Compound	Symmetry	Theory	Result
HfMoS$_{4}$	#187	vdW-DF2	V/N 21.9 Å3/atom
Co$_{2}$Pd$_{3}$Pt$_{2}$Si	#6	r²SCAN+rVV10	N(E) within ~0.2 eV of E$_{F}$ 0.611 states/eV per atom; spin polarisation near the Fermi level -42.99 %; maximum spin magnetic moment on a single atom 2.053 μ_B